Computed values

Compound	Space group	Method	max. long-lived d moment (PM state) [μ_B]	Largest instantaneous d-shell magnetic moment [μ_B]	Quasiparticle mass enhancement factor m*/mb
Ti3VRu2Si4	Amm2	PBEsol+DMFT	0.846	2.053	1.551